Calculated properties

Calculations on one impact of a neutral 25 eV Ne atom on unsupported monolayer graphene (incident along the normal, aimed at a point 0.1 Å from the highest C atom, on a line that passes 0.10 Å from C at the top and 1.36 Å from C at the top, slab at 0 K) with r2SCAN molecular dynamics (remark: not checked against measurements; one trajectory, not a mean) yield a kinetic energy of the scattered Ne of 1.78 eV, a Ne energy retention on reflection of 7.1 %, a Ne reflection angle (from the surface normal) of 5 deg and a deflection angle of the reflected Ne from its incoming direction of 175 deg.